[r²SCAN+rVV10 shifted to the HSE06 gap] GeOSe (P21/c, No. 14): optical absorption edge at 1 μm⁻¹ (direct transitions only) = 3.30 eV, theoretical optical absorption onset relative to E_g = 0.32 eV, optical absorption edge at 10 μm⁻¹ (direct transitions only) = 3.85 eV, α at 589 nm (direct transitions only) = 0.00 per μm, ideal PCE at 0.5 μm absorber thickness (direct transitions only) = 2.5 %
[r²SCAN shifted to the HSE06 gap] K2(HF)4(HF2)F (P21/c, No. 14): optical absorption edge at 1 μm⁻¹ (direct transitions only) = 9.98 eV, theoretical optical absorption onset relative to E_g = 0.36 eV, optical absorption edge at 10 μm⁻¹ (direct transitions only) = 10.61 eV, α at 589 nm (direct transitions only) = 0.00 per μm, ideal PCE at 0.5 μm absorber thickness (direct transitions only) = 0.0 %
[r²SCAN shifted to the HSE06 gap] Sr4Hf3ZrO12 (P-1): optical absorption edge at 1 μm⁻¹ (direct transitions only) = 5.80 eV, theoretical optical absorption onset relative to E_g = 0.14 eV, optical absorption edge at 10 μm⁻¹ (direct transitions only) = 6.15 eV, α at 589 nm (direct transitions only) = 0.00 per μm, ideal PCE at 0.5 μm absorber thickness (direct transitions only) = 0.0 %
[r²SCAN+rVV10 shifted to the HSE06 gap] RbAuS3 (C2/c, No. 15): optical absorption edge at 1 μm⁻¹ (direct transitions only) = 2.98 eV, theoretical optical absorption onset relative to E_g = 0.21 eV, optical absorption edge at 10 μm⁻¹ (direct transitions only) = 3.14 eV, α at 589 nm (direct transitions only) = 0.00 per μm, ideal PCE at 0.5 μm absorber thickness (direct transitions only) = 4.5 %
[r²SCAN shifted to the HSE06 gap] BaSrBiSbO6 (P-1, No. 2): optical absorption edge at 1 μm⁻¹ (direct transitions only) = 3.88 eV, theoretical optical absorption onset relative to E_g = 0.97 eV, optical absorption edge at 10 μm⁻¹ (direct transitions only) = 3.99 eV, α at 589 nm (direct transitions only) = 0.00 per μm, ideal PCE at 0.5 μm absorber thickness (direct transitions only) = 0.1 %
[r²SCAN shifted to the HSE06 gap] K4B10O15(OH)4 (C2/c, No. 15): optical absorption edge at 1 μm⁻¹ (direct transitions only) = 7.66 eV, theoretical optical absorption onset relative to E_g = 0.65 eV, optical absorption edge at 10 μm⁻¹ (direct transitions only) = 8.70 eV, α at 589 nm (direct transitions only) = 0.00 per μm, ideal PCE at 0.5 μm absorber thickness (direct transitions only) = 0.0 %
[r²SCAN shifted to the HSE06 gap] CsSr2NpO5 (Immm, No. 71): optical absorption edge at 1 μm⁻¹ (direct transitions only) = 4.57 eV, theoretical optical absorption onset relative to E_g = 1.28 eV, optical absorption edge at 10 μm⁻¹ (direct transitions only) = 5.15 eV, α at 589 nm (direct transitions only) = 0.00 per μm, ideal PCE at 0.5 μm absorber thickness (direct transitions only) = 0.5 %
[r²SCAN+rVV10 shifted to the HSE06 gap] Ca2Bi10O17 (P1): optical absorption edge at 1 μm⁻¹ (direct transitions only) = 3.51 eV, theoretical optical absorption onset relative to E_g = 0.04 eV, optical absorption edge at 10 μm⁻¹ (direct transitions only) = 3.83 eV, α at 589 nm (direct transitions only) = 0.00 per μm, ideal PCE at 0.5 μm absorber thickness (direct transitions only) = 1.2 %
[r²SCAN+U shifted to the HSE06 gap] RaV(PO4)2 (C2/m): optical absorption edge at 1 μm⁻¹ (direct transitions only) = 3.18 eV, theoretical optical absorption onset relative to E_g = 0.15 eV, optical absorption edge at 10 μm⁻¹ (direct transitions only) = 4.24 eV, α at 589 nm (direct transitions only) = 0.00 per μm, ideal PCE at 0.5 μm absorber thickness (direct transitions only) = 1.0 %
[r²SCAN shifted to the HSE06 gap] Na3LiTeO5 (P-1, No. 2): optical absorption edge at 1 μm⁻¹ (direct transitions only) = 4.71 eV, theoretical optical absorption onset relative to E_g = 0.41 eV, optical absorption edge at 10 μm⁻¹ (direct transitions only) = 5.44 eV, α at 589 nm (direct transitions only) = 0.00 per μm, ideal PCE at 0.5 μm absorber thickness (direct transitions only) = 0.0 %
[r²SCAN shifted to the HSE06 gap] BaTiO3 (barium metatitanate) (P-3m1, No. 164): optical absorption edge at 1 μm⁻¹ (direct transitions only) = 3.53 eV, theoretical optical absorption onset relative to E_g = 0.32 eV, optical absorption edge at 10 μm⁻¹ (direct transitions only) = 3.98 eV, α at 589 nm (direct transitions only) = 0.00 per μm, ideal PCE at 0.5 μm absorber thickness (direct transitions only) = 1.5 %
[r²SCAN+U+rVV10 shifted to the HSE06 gap] NiZrBr6 (P-31m): optical absorption edge at 1 μm⁻¹ (direct transitions only) = 3.65 eV, theoretical optical absorption onset relative to E_g = 0.24 eV, optical absorption edge at 10 μm⁻¹ (direct transitions only) = 4.11 eV, α at 589 nm (direct transitions only) = 0.00 per μm, ideal PCE at 0.5 μm absorber thickness (direct transitions only) = 0.7 %